Crystal; System; Method; Remark; ⁷¹Ga QCC (C_Q) [MHz]; EFG asymmetry parameter η
InGaZnO4 with an amorphous structure; "Ga atom (neighbours O at 1.82, 1.86 and 1.87 Å; H at 1.60 Å; nearest metal Ga at 3.14 Å; 1.6 Å from the defect) at an O vacancy holding two H (charge 0; as two H on metals; the missing O was bonded to 1 In, 1 Ga and 1 Zn; nearest metals Ga at 1.8 Å, Zn at 2.2 Å, In at 2.3 Å, Zn at 2.8 Å and Ga at 3.6 Å)"; LAK on r²SCAN geometries; "such values missed their lab check; a learned potential made the glass; includes a lasting rearrangement of the glass"; -7.7; 0.62